Computed values

1. thermal atomic layer deposition of RuSi from sequential pulses of RuF5 and then SiH4 on the Ru/Si-terminated (110) surface of CsCl-type RuSi, doses: 10 Pa for 2 s then 100 Pa for 10 s, with 5 s purges: a mean-field microkinetic model on optB88-vdW//rev-vdW-DF2 (worse than guessing on published processes) (remark: this model missed its lab check; some by-products' volatility is assumed; saturation is unsure, as dense layers rebuild the surface; self-limited growth, off the film's composition; the amount may depend on the film's assumed reach) net Ru atom uptake per ALD cycle at 400 °C 1.3 atoms/nm², net Si atom uptake per ALD cycle at 400 °C 1.9 atoms/nm²
2. Ru deposition on an Ru(10-15) substrate by thermal ALD with sequential exposures to RuO4 and then HCOOH, doses: 10 Pa for 2 s then 100 Pa for 10 s, with 5 s purges: a mean-field microkinetic model on RPBE//rev-vdW-DF2 (worse than guessing on published processes) (remark: this model missed its lab check; every site acts as a step edge in the model; no growth of Ru; that may be false, as this functional puts deposition too far uphill) net Ru atom uptake per ALD cycle at 100 °C 0.00 atoms/nm², net Ru atom uptake per ALD cycle at 200 °C -0.14 atoms/nm²